Computed values

## α-quartz SiO2(10-10) with 7.6 vicinal silanols per nm², etch step (*O)3SiF + HCl(g) → (*O)2SiClF + *OH (HCl breaking the Si-O back bond), 1.31 nm² cell
HSE06-D3(BJ)//r²SCAN+rVV10 with a CCSD(T) cluster correction results
remark: r2SCAN+rVV10 missed its lab check on barriers
activation barrier (from the adsorbed state): 2.32 eV
transition-state energy (relative to the separated reactants): 1.83 eV
reverse barrier: 1.50 eV